DFT results

## an N dangling bond (backed by three Si) near the interface of Si3N4 on Si(111), 5.2 Å into the amorphous Si3N4 from interface 1, total charge 0, reaction: N-H + H′2 → N-H′ + HH′
RPBE results
remark: one path at one site in one model; not checked against measurements
E_a (forward): 1.45 eV
reverse barrier: 1.46 eV
ΔE = E_final − E_initial: 0.00 eV

## regular Hf-O bond near the o-HfO2(100)/a-SiO2 interface, 0.6 Å into the orthorhombic HfO2 from interface 1, total charge 0, reaction: Hf-O + HF → Hf-F + H-O
HISS results
remark: one path at one site in one model; not checked against measurements
E_a (forward): 0.31 eV
reverse barrier: 0.60 eV
ΔE = E_final − E_initial: -0.29 eV

## dangling bond on an As atom back-bonded to two Ga atoms close to the As-terminated GaAs(001)/Al2O3 interface, 0.7 Å into the GaAs from interface 1, the upper As-terminated (001) face of GaAs against Al2O3, total charge 0, reaction: among the atoms of As-H + H2O, a step that breaks As-H and O-H and forms As-As, Al-O and H-H
r2SCAN+rVV10 results
remark: one path at one site in one model; a more direct path may be much lower; not checked against measurements
E_a (forward): 0.33 eV
reverse barrier: 0.99 eV

## V_O defect in the interface region of GeO2 on Ge(001), 5.1 Å into the amorphous GeO2 from interface 2, total charge 0, reaction: Ge-Ge + H2O → Ge-OH + H-Ge
DFT (r2SCAN) results
remark: one path at one site in one model; may include a change elsewhere in the stack; the top is that of the reactants' approach, before the bond breaks; not checked against measurements
E_a (forward): 0.60 eV
reverse barrier: 1.21 eV

## V_O near the SiO2/polar-face 4H-SiC interface (model 3), 0.6 Å into the amorphous SiO2 from interface 2, the C face, (000-1), of 4H-SiC against SiO2, total charge 0, reaction: Si-C + HF → Si-F + H-C
RPBE results
remark: one path at one site in one model; may include a change elsewhere in the stack; not checked against measurements
E_a (forward): 2.58 eV
reverse barrier: 3.29 eV
ΔE = E_final − E_initial: -0.71 eV

## Ge DB backed by three Ge atoms near the Ge(001)/Al2O3 interface, 0.7 Å into the Ge from interface 1, the upper (001) face of Ge against Al2O3, total charge 0, reaction: Ge-H → H in one of that atom's back bonds
RPBE results
remark: one path at one site in one model; a route with other bond changes is lower; not checked against measurements
E_a (forward): 0.82 eV
reverse barrier: 0.50 eV

## Ga DB backed by three As atoms near the In0.5Ga0.5As(110)/Al2O3 interface, 1.2 Å into the In0.5Ga0.5As from interface 1, the upper (110) face of In0.5Ga0.5As against Al2O3, total charge +1, reaction: Ga-H + H on an anion → bare Ga + H2
hybrid DFT (HSE06) results
remark: one path at one site in one model; an end point may not be fully relaxed; not checked against measurements
E_a (forward): 1.29 eV

## near-interface Si-O bond (regular, non-defective) in the SiO2/Si0.75Ge0.25(001) stack, Si0.75Ge0.25 strained to Si, 0.8 Å into the amorphous SiO2 from interface 1, total charge 0, reaction: Si-O + NH3 → Si-NH2 + H-O
hybrid DFT (HSE06) results
remark: one path at one site in one model; the bonds that change differ from those named; may include a change elsewhere in the stack; not checked against measurements
E_a (forward): 2.47 eV
reverse barrier: 0.41 eV
ΔE = E_final − E_initial: 2.06 eV